Computed values

With RPBE//rev-vdW-DF2, we obtain for the reaction Ir(C2H4)2(Cp)* → Ir(C2H4)(Cp)* + C2H4* on Si-terminated IrSi(011) (axes b < a < c) (remark: the saddle has no imaginary mode on a rigid slab; the reactant is unbound in this method, so this means little) an E$_{a}$ from the adsorbed reactant of 0.45 eV.

Calculations on the reaction Ni(CH2CHCH2)(Cp)* → Ni(Cp)* + CH2CHCH2* on Si-terminated NiSi2(111) precovered with 5.2 CH3 per nm² (A = 1.15 nm²) with rev-vdW-DF2 (remark: this method missed its lab check on clean surfaces' barriers; DFT didn't follow the whole path) yield an E$_{a}$ from the adsorbed reactant of 0.57 eV, a transition-state energy referenced to the vapour-phase reactant of -0.15 eV and a ΔE$_{TS}$ relative to the clean surface (gas-phase reference for both) of 1.26 eV.

Calculations on Ir(100): cyclo[C(O)CCH$_{2}$CHCCCH$_{2}$CH$_{2}$]* → cyclo[CCCH$_{2}$CH$_{2}$CCCH$_{2}$CH]* + O* with rev-vdW-DF2 (remark: this method missed its lab check) yield an E$_{a}$ from the adsorbed reactant of 1.36 eV.

With rev-vdW-DF2, we obtain for the reaction Ti(CH3)2Cp2* → Ti(CH3)2(Cp)* + (Cp)* on Si-terminated C54-TiSi2(111) precovered with 7.7 CH3 per nm² (1.82 nm² cell) (remark: this method missed its lab check on clean surfaces' barriers; the surface itself rearranges; only an estimate, as no saddle converged) an E$_{a}$ from the adsorbed reactant of 2.83 eV and a transition-state energy referenced to the vapour-phase reactant of 2.25 eV.

With rev-vdW-DF2, we obtain for the elementary step MoO$_{2}$I$_{2}$* → MoO$_{2}$I* + I* on NH-covered Mo(110) with 10.7 preadsorbed NH per nm² (A = 1.12 nm²) (remark: this method missed its lab check on clean surfaces' barriers; the layer rearranges into a higher form than its reference, and a lower one may exist) an E$_{a}$ from the adsorbed reactant of 1.05 eV, a transition-state energy referenced to the vapour-phase reactant of -1.95 eV and a ΔE$_{TS}$ relative to the clean surface (gas-phase reference for both) of 3.98 eV.

With rev-vdW-DF2, we obtain for bromine transfer from adsorbed MoBr$_{3}$ to the Si-terminated (10$\bar{1}$1) surface of hexagonal MoSi$_{2}$ to form adsorbed MoBr$_{2}$ (remark: this method missed its lab check; the surface itself rearranges) an E$_{a}$ from the adsorbed reactant of 0.39 eV.

With RPBE//rev-vdW-DF2, we obtain for the reaction Hf(NH2)Cp2* → HfCp2(NH)* + H* on Hf/N-terminated HfN(100) an E$_{a}$ from the adsorbed reactant of 1.12 eV.

Calculations on the reaction SiH$_{2}$Cl$_{2}$* → SiH$_{2}$Cl* + Cl* on Ni-terminated δ-Ni$_{2}$Si(100) (axes b < a < c) precovered with 2.9 PF$_{3}$ per nm² (A = 1.05 nm²) with RPBE//rev-vdW-DF2 (remark: the layer rearranges into a higher form than its reference, and a lower one may exist; it may split as it lands; the barrier may be too low, as DFT didn't follow the whole path) yield an E$_{a}$ from the adsorbed reactant of 0.69 eV.

Calculations on the reaction SiCl3F* → SiCl3* + F* on Ni/Si-terminated NiSi(010) (axes b < a < c) with optB88-vdW//rev-vdW-DF2 (remark: the same calculation in rev-vdW-DF2 missed its lab check; only an estimate, as no saddle converged) yield an E$_{a}$ from the adsorbed reactant of 0.41 eV and a transition-state energy referenced to the vapour-phase reactant of -0.07 eV.

Calculations on the reaction SiHCl3* → SiCl3* + H* on Co/Si-terminated CoSi(100) precovered with 3.4 CH2CHCH2 per nm² (1.17 nm² cell) with optB88-vdW//rev-vdW-DF2 (remark: the same calculation in rev-vdW-DF2 missed its lab check on clean surfaces' barriers; the layer rearranges into a higher form than its reference, and a lower one may exist) yield an E$_{a}$ from the adsorbed reactant of 0.13 eV and a transition-state energy referenced to the vapour-phase reactant of -0.74 eV.

With RPBE//rev-vdW-DF2, we obtain for H abstraction from adsorbed SiH$_{3}$N(C(CH$_{3}$)(NCH$_{3}$))(CH$_{3}$), giving SiH$_{2}$N(C(CH$_{3}$)(NCH$_{3}$))(CH$_{3}$)* and H*, on Sc/Si-terminated ScSi(010) (axes c < a < b) (remark: it probably has a faster way to split) an E$_{a}$ from the adsorbed reactant of 0.31 eV and a transition-state energy referenced to the vapour-phase reactant of -0.56 eV.

With optB88-vdW//rev-vdW-DF2, we obtain for the reaction CH2N* → CH2* + N* on Al-terminated D023-ZrAl3(110) (remark: the same calculation in rev-vdW-DF2 missed its lab check) an E$_{a}$ from the adsorbed reactant of 1.25 eV.

Calculations on the reaction CoCp(CO)2* → Co(cyclo[CCHCHCHCH])(CO)2* + H* on Co/Si-terminated CoSi2(110) with rev-vdW-DF2 (remark: this method missed its lab check; it probably has a faster way to split) yield an E$_{a}$ from the adsorbed reactant of 0.99 eV and a transition-state energy referenced to the vapour-phase reactant of -0.82 eV.

Calculations on NbI$_{5}$* → NbI$_{4}$* + I* on the Si-terminated NbSi$_{2}$(10$\bar{1}$2) surface with 6.5 CH$_{3}$/nm² preadsorbed (A = 1.53 nm²) with RPBE//rev-vdW-DF2 (remark: the surface itself rearranges; includes a transfer of charge that depends on the cell, and is probably overstated; the barrier may be far too high, as the path may not begin at the reactant's lowest pose; the layer rearranges into a higher form than its reference, and a lower one may exist; may include a further rebuilding of the surface) yield an E$_{a}$ from the adsorbed reactant of 4.31 eV.

With optB88-vdW//rev-vdW-DF2, we obtain for SiH$_{3}$N(CH$_{3}$)$_{2}$* → SiH$_{2}$N(CH$_{3}$)$_{2}$* + H* on CsCl-type RuSi(110), Ru/Si termination, 3.1 PF$_{3}$ per nm² precoverage (A = 0.97 nm²) (remark: the same calculation in rev-vdW-DF2 missed its lab check on clean surfaces' barriers) an E$_{a}$ from the adsorbed reactant of 0.26 eV, a transition-state energy referenced to the vapour-phase reactant of -1.21 eV and a ΔE$_{TS}$ relative to the clean surface (gas-phase reference for both) of 0.62 eV.

Calculations on the reaction Cu(iPr-amd)* → Cu* + iPr-amd* on Al-terminated θ-CuAl2(001) precovered with 2.7 CH3CH(CH2)CH3 per nm² (1.83 nm² cell, iPr-amd: N,N'-diisopropylacetamidinate) with RPBE//rev-vdW-DF2 (remark: the surface itself rearranges; the layer rearranges into a lower form than its reference; counts from the reactant's rearranged layer; the search may have missed a lower arrangement of the layer) yield an E$_{a}$ from the adsorbed reactant of 1.02 eV.

With optB88-vdW//rev-vdW-DF2, we obtain for the surface reaction Ru(acac)2(CO)$_{2}$* -> Ru(acac)(CO)$_{2}$* + acac* on the (0001) surface of Ru precovered with 15.7 Zn per nm² (1.59 nm² cell, acac: acetylacetonate) (remark: the same calculation in rev-vdW-DF2 missed its lab check on clean surfaces' barriers; DFT didn't follow the whole path) an E$_{a}$ from the adsorbed reactant of 0.96 eV and a transition-state energy referenced to the vapour-phase reactant of 0.28 eV.

With RPBE//rev-vdW-DF2, we obtain for the decomposition of chemisorbed or physisorbed CH$_{3}$CH$_{2}$CH$_{2}$CH$_{2}$ to surface-bound CH$_{3}$CH$_{2}$CH$_{2}$CH and H on Al/Ru-terminated RuAl(110) an E$_{a}$ from the adsorbed reactant of 0.24 eV.

With rev-vdW-DF2, we obtain for the reaction Rh(MeCp)(chd)* → Rh(cyclo[CH2CHCHCHCHCH])(MeCp)* + H* on Rh(211) precovered with 7.9 NH per nm² (1.78 nm² cell, chd: 1,3-cyclohexadiene) (remark: this method missed its lab check on clean surfaces' barriers; the barrier may be too low, as DFT didn't follow the whole path) an E$_{a}$ from the adsorbed reactant of 1.95 eV and a transition-state energy referenced to the vapour-phase reactant of 0.95 eV.

Calculations on the reaction AlH3(N(CH3)3)* → AlH3* + N(CH3)3* on Al/Ni-terminated NiAl(110) precovered with 3.7 (Cp) per nm² (1.64 nm² cell) with r2SCAN+rVV10//rev-vdW-DF2 (remark: the same calculation in rev-vdW-DF2 missed its lab check on clean surfaces' barriers; the layer rearranges into a higher form than its reference, and a lower one may exist; only an estimate, as no saddle converged) yield an E$_{a}$ from the adsorbed reactant of 0.91 eV.

With r2SCAN+rVV10//rev-vdW-DF2, we obtain for SiH$_{4}$* → SiH$_{3}$* + H* on Cl-precovered, Si-terminated Mo$_{3}$Si(110) (8.9 Cl/nm²) (A = 1.35 nm²) (remark: the same calculation in rev-vdW-DF2 missed its lab check on clean surfaces' barriers; the layer rearranges into a higher form than its reference, and a lower one may exist) an E$_{a}$ from the adsorbed reactant of 1.10 eV, an E$_{a}$,rev (from separately adsorbed products) of 0.63 eV and a transition-state energy referenced to the vapour-phase reactant of 0.85 eV.

With optB88-vdW//rev-vdW-DF2, we obtain for the reaction TaH2(NH3)Cp2* → TaH2Cp2* + NH3* on N-terminated ε-TaN(10-11) (remark: the same calculation in rev-vdW-DF2 missed its lab check; an adsorbate's ring lies on the surface, and has nearly left its metal) an E$_{a}$ from the adsorbed reactant of 0.68 eV.

With r2SCAN+rVV10//rev-vdW-DF2, we obtain for cyclo[CH(SiH$_{3}$)CHCHCHCH]* splitting into cyclo[CH(SiH$_{2}$)CHCHCHCH]* and H* on Si-terminated HfSi(210) (lattice axes b < c < a) (remark: the same calculation in rev-vdW-DF2 missed its lab check; the saddle has no imaginary mode on a rigid slab) an E$_{a}$ from the adsorbed reactant of 0.27 eV and a transition-state energy referenced to the vapour-phase reactant of -1.81 eV.

With optB88-vdW//rev-vdW-DF2, we obtain for the reaction Al(CH$_{3}$)$_{2}$Cl* → Al(CH$_{3}$)Cl* + CH$_{3}$* on the Al/Sc termination of Al$_{3}$Sc(111) precovered by I at 5.2 per nm² (A = 1.16 nm²) (remark: the same calculation in rev-vdW-DF2 missed its lab check on clean surfaces' barriers; the layer rearranges into a higher form than its reference, and a lower one may exist) an E$_{a}$ from the adsorbed reactant of 0.86 eV and a ΔE$_{TS}$ relative to the clean surface (gas-phase reference for both) of 0.82 eV.

Calculations on dissociation of adsorbed ZrI into adsorbed Zr and I on Si-terminated ZrSi$_{2}$(021), lattice axes ordered c < a < b with optB88-vdW//rev-vdW-DF2 (remark: the same calculation in rev-vdW-DF2 missed its lab check) yield an E$_{a}$ from the adsorbed reactant of 1.14 eV.

Calculations on the reaction CH2* → CH* + H* on Si-terminated MnP-type RhSi(011) (axes b < a < c) precovered with 12.6 Si per nm² (1.58 nm² cell) with rev-vdW-DF2 (remark: this method missed its lab check on clean surfaces' barriers; the search may have missed a lower arrangement of the layer) yield an E$_{a}$ from the adsorbed reactant of 1.43 eV, an E$_{a}$,rev (from separately adsorbed products) of 1.84 eV and a ΔE$_{TS}$ relative to the clean surface (gas-phase reference for both) of -0.63 eV.

Calculations on the decomposition of chemisorbed or physisorbed CO$_{2}$ to surface-bound CO and O on Si/Ti-terminated Ti$_{5}$Si$_{3}$(0001) with RPBE//rev-vdW-DF2 (remark: the program warned about an electronic state; the saddle is mainly another motion than the bond's breaking) yield an E$_{a}$ from the adsorbed reactant of 0.79 eV and a transition-state energy referenced to the vapour-phase reactant of -0.67 eV.